compound & space group & system & theory & remark & result & observed \\
\hline
Cr5FeIr2N2 & I4/mmm & - & PET-OMat-S (machine-learned potential) & doubtful: the cell and its end members may not have kept one structure & formation energy referenced to the Pm-3m phases of Cr3IrN and Fe3IrN 0.326 meV per atom & - \\
La3GaC & Pm-3m & - & DFT-r2SCAN & - & incompressibility 59 GPa & - \\
InAl2PAs2 & Immm & - & DFT-HSE06 & - & E_form -0.20 eV atom⁻¹ & - \\
rocksalt BaO & Fm-3m & (001) biaxial strain, ε_∥ = +2.4%, ε_⊥ = 0 & DFT-HSE06 & - & computed electronic band gap 3.27 eV & unstrained BaO (Fm-3m): band gap 4.2 eV (single crystal) \\